{"compound": "clean (110) facet of W", "system": "reaction C4H10N* + H2O → BuNH2 + OH* at a full inhibitor layer of butylamine (bound by BuNH2 → C4H10N* + ½ H2; 6.1 per nm²), simulation cell cross-section 1.48 nm²", "method": "r²SCAN+rVV10", "partial charge of the reacting N atom at the transition state from Bader analysis [e]": -1.23, "partial charge of the reacting O atom at the transition state from Bader analysis [e]": -1.24, "partial charge of the reacting H atom at the transition state from Bader analysis [e]": 0.60}
{"compound": "clean TiN(100)", "system": "reaction [C6H6N]* + Ru(chd)(CO)3 → [C6H6N]Ru(chd)(CO)2* + CO (Ru(chd)(CO)3 = tricarbonyl(1,3-cyclohexadiene)ruthenium) at a full inhibitor layer of aniline (bound by aniline → C6H6N* + ½ H2; 4.5 per nm²), less one molecule per cell,, simulation cell cross-section 1.78 nm²", "method": "r²SCAN+rVV10", "remark": "a spectator ligand has slipped on or left its metal; an unconfirmed saddle", "partial charge of the reacting N atom at the transition state from Bader analysis [e]": -1.25, "partial charge of the reacting Ru atom at the transition state from Bader analysis [e]": 0.86, "partial charge of the reacting C atom at the transition state from Bader analysis [e]": 1.15}
{"compound": "a-Si₃N₄ with 4.3 NH₂/nm² and 4.3 NH/nm²", "system": "reaction N-H* + Ru(EtCp)2 → N-Ru(EtCp)* + EtCpH (Ru(EtCp)2 = bis(ethylcyclopentadienyl)ruthenium) at a full inhibitor layer of (3-aminopropyl)triethoxysilane (bound by APTES → SiC9H22NO3* + H*; 1.7 per nm²), simulation cell cross-section 1.16 nm²", "method": "r²SCAN+rVV10", "remark": "an unconfirmed saddle; one patch of a glass that a learned potential made; the reference layer relaxed to a lower form; the slab has a lower form", "partial charge of the reacting N atom at the transition state from Bader analysis [e]": -1.59, "partial charge of the reacting H atom at the transition state from Bader analysis [e]": 0.30, "partial charge of the reacting Ru atom at the transition state from Bader analysis [e]": 0.76, "partial charge of the reacting C atom at the transition state from Bader analysis [e]": -0.16}
{"compound": "clean (0001) facet of Ru", "system": "reaction [C6H4FN]H* + Ru(EtCp)2 → [C6H4FN]Ru(EtCp)* + EtCpH (Ru(EtCp)2 = bis(ethylcyclopentadienyl)ruthenium) at a full inhibitor layer of FC6H4NH2 (bound by FC6H4NH2 → C6H5NF* + ½ H2; 2.5 per nm²), simulation cell cross-section 1.57 nm²", "method": "r²SCAN+rVV10", "partial charge of the reacting N atom at the transition state from Bader analysis [e]": -1.22, "partial charge of the reacting H atom at the transition state from Bader analysis [e]": 0.25, "partial charge of the reacting Ru atom at the transition state from Bader analysis [e]": 0.82, "partial charge of the reacting C atom at the transition state from Bader analysis [e]": -0.12}
{"compound": "clean (0001) facet of Co", "system": "reaction Co(CO)3(NO) → Co(CO)3* + NO*, simulation cell cross-section 0.84 nm²", "method": "r²SCAN+rVV10", "partial charge of the reacting N atom at the transition state from Bader analysis [e]": -0.33}
{"compound": "bare cubic TaN(100), distorted", "system": "reaction RuCpEt(CO)2 → RuC9H10O2* (in which its C bonds to the surface's N; RuCpEt(CO)2 = dicarbonyl(cyclopentadienyl)(ethyl)ruthenium), 1.54 nm² cell", "method": "r²SCAN+rVV10", "remark": "a structure isn't fully relaxed; the ideal slab's distortion is peculiar to this cell", "partial charge of the reacting N atom at the transition state from Bader analysis [e]": -1.58, "partial charge of the reacting H atom at the transition state from Bader analysis [e]": -0.03}
{"compound": "bare Mo(110)", "system": "reaction Mo(MeCp)(CO)2(NO) → O* + C8H7MoNO2* (Mo(MeCp)(CO)2(NO) = dicarbonyl(methylcyclopentadienyl)(nitrosyl)molybdenum) at a full inhibitor layer of aniline (bound by aniline → C6H6N* + ½ H2; 2.6 per nm²), less one molecule per cell,, 1.54 nm² cell", "method": "r²SCAN+rVV10", "partial charge of the reacting N atom at the transition state from Bader analysis [e]": -0.95, "partial charge of the reacting O atom at the transition state from Bader analysis [e]": -0.82}
{"compound": "bare Cu(111)", "system": "reaction [C2H2N3]* + Ru(tmm)(CO)3 → [C2H2N3]Ru(tmm)(CO)2* + CO (Ru(tmm)(CO)3 = tricarbonyl(trimethylenemethane)ruthenium) at a full inhibitor layer of 1,2,4-triazole (bound by triazole → C2H2N3* + ½ H2; 5.4 per nm²), less one molecule per cell,, 1.48 nm² cell", "method": "r²SCAN+rVV10", "remark": "a spectator ligand has slipped on or left its metal; an unconfirmed saddle; its electronic state is in doubt", "partial charge of the reacting N atom at the transition state from Bader analysis [e]": -1.26, "partial charge of the reacting Ru atom at the transition state from Bader analysis [e]": 0.96, "partial charge of the reacting C atom at the transition state from Bader analysis [e]": 1.08}
{"compound": "aminated (001) facet of monoclinic HfO₂ with bridge sites occupied by NH₂ at 3.8 groups/nm² and OH at 3.8 groups/nm²", "system": "reaction N-H* + MoO2Cl2 → N-MoO2Cl* + HCl, simulation cell cross-section 1.06 nm²", "method": "r²SCAN+rVV10", "remark": "the slab has a lower form", "partial charge of the reacting N atom at the transition state from Bader analysis [e]": -1.48, "partial charge of the reacting H atom at the transition state from Bader analysis [e]": 0.36, "partial charge of the reacting Mo atom at the transition state from Bader analysis [e]": 2.65, "partial charge of the reacting Cl atom at the transition state from Bader analysis [e]": -0.45}